[r2SCAN with spin–orbit coupling] K3CaMg2H9 (space group P-3m1): valence-band spin-splitting energy = 0.00 meV, valence-band spin-splitting coefficient α = 0.00 eV Å, spin splitting of the conduction band = 0.00 meV, coefficient α of the linear-in-k spin splitting in the conduction band = 0.00 eV Å
[r2SCAN with spin–orbit coupling] Ag2RuO2F4 (space group C2/m, no. 12): valence-band spin-splitting energy = 0.00 meV, valence-band spin-splitting coefficient α = 0.00 eV Å, spin splitting of the conduction band = 0.00 meV, coefficient α of the linear-in-k spin splitting in the conduction band = 0.00 eV Å
[r2SCAN with spin–orbit coupling] NiGeS3 (space group C2/m, no. 12): valence-band spin-splitting energy = 0.00 meV, valence-band spin-splitting coefficient α = 0.00 eV Å, spin splitting of the conduction band = 0.00 meV, coefficient α of the linear-in-k spin splitting in the conduction band = 0.00 eV Å
[r2SCAN with spin–orbit coupling] K4Ge(P2S6)2 (space group C2/c, no. 15): valence-band spin-splitting energy = 0.00 meV, valence-band spin-splitting coefficient α = 0.00 eV Å, spin splitting of the conduction band = 0.00 meV, coefficient α of the linear-in-k spin splitting in the conduction band = 0.00 eV Å
[r2SCAN with spin–orbit coupling] C4H6N2O (space group Fdd2, no. 43): valence-band spin-splitting energy = 0.00 meV, spin splitting of the conduction band = 0.00 meV
[r2SCAN with spin–orbit coupling] Na2Mg3SnAs4 (space group Cm, no. 8): valence-band spin-splitting energy = 9 meV, spin splitting of the conduction band = 36 meV, coefficient α of the linear-in-k spin splitting in the conduction band = 1.3 eV Å
[r2SCAN with spin–orbit coupling] Rb3Bi2Br9 (space group P21/c): valence-band spin-splitting energy = 0.00 meV, valence-band spin-splitting coefficient α = 0.00 eV Å, spin splitting of the conduction band = 0.00 meV, coefficient α of the linear-in-k spin splitting in the conduction band = 0.00 eV Å
[r2SCAN with spin–orbit coupling] ZnP2N4 (space group R-3, no. 148): valence-band spin-splitting energy = 0.00 meV, valence-band spin-splitting coefficient α = 0.00 eV Å, spin splitting of the conduction band = 0.00 meV, coefficient α of the linear-in-k spin splitting in the conduction band = 0.00 eV Å
[r2SCAN with spin–orbit coupling] TlAlSn2F8 (space group P-1, no. 2): valence-band spin-splitting energy = 0.00 meV, valence-band spin-splitting coefficient α = 0.00 eV Å, spin splitting of the conduction band = 0.00 meV, coefficient α of the linear-in-k spin splitting in the conduction band = 0.00 eV Å
[r2SCAN with spin–orbit coupling] Na2TlPaTe4 (space group P2/m, no. 10): valence-band spin-splitting energy = 0.00 meV, valence-band spin-splitting coefficient α = 0.00 eV Å, spin splitting of the conduction band = 0.00 meV, coefficient α of the linear-in-k spin splitting in the conduction band = 0.00 eV Å
[r2SCAN with spin–orbit coupling] K5SbO4F2 (space group Amm2, no. 38): valence-band spin-splitting energy = 0.00 meV, spin splitting of the conduction band = 0.00 meV
[r2SCAN with spin–orbit coupling] ordered Cs0.5K0.5MgAs (space group P4mm, no. 99): valence-band spin-splitting energy = 0.00 meV, spin splitting of the conduction band = 0.00 meV, coefficient α of the linear-in-k spin splitting in the conduction band = 0.08 eV Å
[r2SCAN with spin–orbit coupling] AuScSnS3 (space group Pnma, no. 62): valence-band spin-splitting energy = 0.00 meV, valence-band spin-splitting coefficient α = 0.00 eV Å, spin splitting of the conduction band = 0.00 meV, coefficient α of the linear-in-k spin splitting in the conduction band = 0.00 eV Å
[r2SCAN with spin–orbit coupling] Mg3(PO4)2 (space group P-1, no. 2): valence-band spin-splitting energy = 0.00 meV, valence-band spin-splitting coefficient α = 0.00 eV Å, spin splitting of the conduction band = 0.00 meV, coefficient α of the linear-in-k spin splitting in the conduction band = 0.00 eV Å
[r2SCAN with spin–orbit coupling] KLaMgBr6 (space group P-31c, no. 163): valence-band spin-splitting energy = 0.00 meV, valence-band spin-splitting coefficient α = 0.00 eV Å, spin splitting of the conduction band = 0.00 meV, coefficient α of the linear-in-k spin splitting in the conduction band = 0.00 eV Å
[r2SCAN with spin–orbit coupling] ZnTe (space group P42/mnm, no. 136): valence-band spin-splitting energy = 0.00 meV, valence-band spin-splitting coefficient α = 0.00 eV Å, spin splitting of the conduction band = 0.00 meV, coefficient α of the linear-in-k spin splitting in the conduction band = 0.00 eV Å
[r2SCAN with spin–orbit coupling] Y2WO4(TeO3)2 (space group C2/c, no. 15): valence-band spin-splitting energy = 0.00 meV, valence-band spin-splitting coefficient α = 0.00 eV Å, spin splitting of the conduction band = 0.00 meV, coefficient α of the linear-in-k spin splitting in the conduction band = 0.00 eV Å
[r2SCAN with spin–orbit coupling] Cs2Sn2Te2Se (space group C2/m, no. 12): valence-band spin-splitting energy = 0.00 meV, valence-band spin-splitting coefficient α = 0.00 eV Å, spin splitting of the conduction band = 0.00 meV, coefficient α of the linear-in-k spin splitting in the conduction band = 0.00 eV Å
[r2SCAN with spin–orbit coupling] Tl3At2Br (space group Immm): valence-band spin-splitting energy = 0.00 meV, valence-band spin-splitting coefficient α = 0.00 eV Å, spin splitting of the conduction band = 0.00 meV, coefficient α of the linear-in-k spin splitting in the conduction band = 0.00 eV Å
[r2SCAN with spin–orbit coupling] beta-Y2Si2O7 (space group C2/m): valence-band spin-splitting energy = 0.00 meV, valence-band spin-splitting coefficient α = 0.00 eV Å, spin splitting of the conduction band = 0.00 meV, coefficient α of the linear-in-k spin splitting in the conduction band = 0.00 eV Å
[r2SCAN with spin–orbit coupling] Rb3Bi(AsO4)2 (space group P-3m1, no. 164): valence-band spin-splitting energy = 0.00 meV, valence-band spin-splitting coefficient α = 0.00 eV Å, spin splitting of the conduction band = 0.00 meV, coefficient α of the linear-in-k spin splitting in the conduction band = 0.00 eV Å
[r2SCAN with spin–orbit coupling] C8H13NO3S (space group P21, no. 4): valence-band spin-splitting energy = 3 meV, spin splitting of the conduction band = 0.00 meV
[r2SCAN with spin–orbit coupling] BaPdO3 (space group P63/mmc): valence-band spin-splitting energy = 0.00 meV, valence-band spin-splitting coefficient α = 0.00 eV Å, spin splitting of the conduction band = 0.00 meV, coefficient α of the linear-in-k spin splitting in the conduction band = 0.00 eV Å
[r2SCAN with spin–orbit coupling] RbAg2AsSe4 (space group I222): valence-band spin-splitting energy = 0.00 meV, valence-band spin-splitting coefficient α = 0.09 eV Å, spin splitting of the conduction band = 0.00 meV, coefficient α of the linear-in-k spin splitting in the conduction band = 0.10 eV Å
[r2SCAN with spin–orbit coupling] In2S3 (space group C2/m, no. 12): valence-band spin-splitting energy = 0.00 meV, valence-band spin-splitting coefficient α = 0.00 eV Å, spin splitting of the conduction band = 0.00 meV, coefficient α of the linear-in-k spin splitting in the conduction band = 0.00 eV Å
[r2SCAN with spin–orbit coupling] KAg3Cl4 (space group I-42m, no. 121): valence-band spin-splitting energy = 0.00 meV, spin splitting of the conduction band = 0.00 meV
[r2SCAN with spin–orbit coupling] K2PbHgO4 (space group P2/m, no. 10): valence-band spin-splitting energy = 0.00 meV, valence-band spin-splitting coefficient α = 0.00 eV Å, spin splitting of the conduction band = 0.00 meV, coefficient α of the linear-in-k spin splitting in the conduction band = 0.00 eV Å
[r2SCAN with spin–orbit coupling] C16H18Cl2N4 (space group P-1, no. 2): valence-band spin-splitting energy = 0.00 meV, valence-band spin-splitting coefficient α = 0.00 eV Å, spin splitting of the conduction band = 0.00 meV, coefficient α of the linear-in-k spin splitting in the conduction band = 0.00 eV Å
[r2SCAN with spin–orbit coupling] Sr(BF4)F (space group C2/c, no. 15): valence-band spin-splitting energy = 0.00 meV, valence-band spin-splitting coefficient α = 0.00 eV Å, spin splitting of the conduction band = 0.00 meV, coefficient α of the linear-in-k spin splitting in the conduction band = 0.00 eV Å
[r2SCAN with spin–orbit coupling] CaGeSe2 (space group Pm): valence-band spin-splitting energy = 82 meV, spin splitting of the conduction band = 88 meV
[r2SCAN with spin–orbit coupling] NbAsO4 (space group Pnna): valence-band spin-splitting energy = 0.00 meV, valence-band spin-splitting coefficient α = 0.00 eV Å, spin splitting of the conduction band = 0.00 meV, coefficient α of the linear-in-k spin splitting in the conduction band = 0.00 eV Å
[r2SCAN with spin–orbit coupling] RaSr2F6 (space group I4/mmm): valence-band spin-splitting energy = 0.00 meV, valence-band spin-splitting coefficient α = 0.00 eV Å, spin splitting of the conduction band = 0.00 meV, coefficient α of the linear-in-k spin splitting in the conduction band = 0.00 eV Å